crystal	system	theory	remark	result
clean iridium (111) surface	ordered monolayer of the thiol C12H23F3S (R-SH → RS* + ½ H2, R = 12,12,12-trifluorododecyl), 4.49 molecules per square nanometre, with 2 in the computational cell	BEEF-vdW on rev-vdW-DF2 geometries	not checked against measurements; a thicker slab probably binds a little more strongly	energy change per molecule on reaction of the gas with the uncoated surface (negative if energy is released) -2.09 eV
bare rutile TiO2(110)	ordered monolayer of the carboxylic acid C13H26O2 (R-COOH → RCOO* + H*, R = dodecyl, H* on a surface anion), 5.23 molecules per square nanometre, with 2 in the computational cell	optB88-vdW on rev-vdW-DF2 geometries	not checked against measurements; sensitive to the slab's thickness; not every molecule is bonded to the surface; protons moved, so the layer isn't quite the equation's product	energy change per molecule on reaction of the gas with the uncoated surface (negative if energy is released) -2.80 eV
clean gold (111) surface	ordered monolayer of the phosphonic acid C4H11O3P (R-PO(OH)2 → RPO3* + H2, R = butyl), 3.92 molecules per square nanometre, with 2 in the computational cell	r²SCAN+rVV10 on rev-vdW-DF2 geometries	not checked against measurements; without the herringbone reconstruction	energy change per molecule on reaction of the gas with the uncoated surface (negative if energy is released) 0.89 eV; φ (uncoated substrate) 5.30 eV